Within spin-polarised G0W0 from HSE06 (with r2SCAN+U's spin-orbit coupling added), NiAsO3 [R3, rhombohedral] (start: HSE06) is found to have an Eg (HSE06+G0W0+SOC) of 4.01 eV, a conduction band edge spin splitting (HSE06+G0W0 with SOC) of 0.00 eV and an offset of the lowest unoccupied d level above the conduction band edge from HSE06-based G₀W₀ including spin-orbit coupling of 0.54 eV.